product complex of the gas-phase protolysis Al(N(CH₃)₂)3 + HBr → Al(N(CH₃)₂)2Br + HN(CH₃)₂, singlet state by ωB97X-D3(BJ) => distance between the Al and N atoms whose bond is broken in the reaction 2.03 Å, Mayer bond order for the aluminum–nitrogen bond that undergoes cleavage in the reaction 0.58, distance between the H and Br atoms whose bond is broken in the reaction 3.16 Å, Mayer bond order for the hydrogen–bromine bond that undergoes cleavage in the reaction 0.00, Al–Br distance (bond formed in the reaction) 2.32 Å, aluminum-bromine bond order from Mayer analysis for the bond that the reaction forms 1.01